Ru (Fm-3m), Si_Ru at the ISF on the (111) plane by RPBE on rescaled r²SCAN geometries (VASP) (remark: not checked against measurements; the reference site may not be converged) => E<sub>seg</sub> at the site nearest the fault plane, negative for binding 0.253 eV, minimum segregation energy among sites near the fault, negative if attractive -0.044 eV
SiC (P6<sub>3</sub>mc), P_Si at the (4,4) quadruple Shockley stacking fault (4SSF) on (0001), 4H polytype, Zhdanov notation read towards the Si face, charge state +1 by HSE06 on r²SCAN geometries (VASP) (remark: not checked against measurements; uncertain by about 0.01 eV from the potential step across the fault) => energy change on moving the guest from a bulk cubic site on its lower-energy side of the polar fault to the site nearest the fault plane (negative if bound) 0.174 eV, energy change on moving the guest from a bulk cubic site on its lower-energy side of the polar fault to the lowest-energy site near the fault (negative if bound) 0.099 eV